| compound | system | theory | remark | result |
|---|---|---|---|---|
| bare (111)-oriented copper surface | surface Cu atom (bonded to 9 Cu, and to Mo of the adsorbate; 0.1 Å below the adsorbate-free surface's top heavy atom; Cu-Cu 2.45 to 2.58 Å, Cu-adsorbate Mo 3.07 Å) beside the adsorbed product of the step MoO2Cl2 → MoOCl2* + O*, adsorption density 1.14 nm⁻² | PBEsol ΔSCF on r2SCAN+rVV10 geometries | its lab check passed, but had no case like this; not fully relaxed in its magnetic state; the product may have lower forms | Cu 2p3/2 binding energy (referenced to the Fermi level, calibrated to one measured line) 932.68 eV; Cu 2p3/2 CLS relative to the substrate component -0.13 eV |
| clean Cu<sub>2</sub>O(111) surface | surface Cu atom (bonded to 2 H and O, and to C of the adsorbate; 0.6 Å below the adsorbate-free surface's top heavy atom) beside reacted ZnEt2 (split into C2H5Zn (on Cu and O) and C2H5O (with O from the slab, with no bond to the surface)), adsorption density 0.81 nm⁻² | r2SCAN ΔSCF on r2SCAN+rVV10 geometries | its lab check passed, but had no case like this; another termination may be more stable; the surface is metastable, as it has a lower form; includes a rearrangement of the slab; its calibration, in a metal, may not carry over; other products may be lower; less sure for a transition metal in a compound | binding energy E<sub>b</sub> of the copper 2p3/2 level with respect to the vacuum level of the surface without adsorbates (calibrated to one measured line) 937.95 eV |